DyNi₂Ge₂ [I4/mmm] was studied in r2SCAN meta-GGA, where its interband part of Im ε(ω) at a photon energy of 0.5 eV equals 55, its interband part of Im ε(ω) at a photon energy of 0.75 eV equals 31, its interband part of Im ε(ω) at a photon energy of 1 eV equals 20, its interband part of Im ε(ω) at a photon energy of 1.25 eV equals 13, its interband part of Im ε(ω) at a photon energy of 1.5 eV equals 11 and its interband part of Im ε(ω) at a photon energy of 2 eV equals 9.0.
Within r2SCAN meta-GGA, Sr₂RhCu₃ [Fmmm] is found to have an interband part of Im ε(ω) at a photon energy of 0.5 eV of 38, an interband part of Im ε(ω) at a photon energy of 0.75 eV of 29, an interband part of Im ε(ω) at a photon energy of 1 eV of 17, an interband part of Im ε(ω) at a photon energy of 1.25 eV of 15, an interband part of Im ε(ω) at a photon energy of 1.5 eV of 15 and an interband part of Im ε(ω) at a photon energy of 2 eV of 14.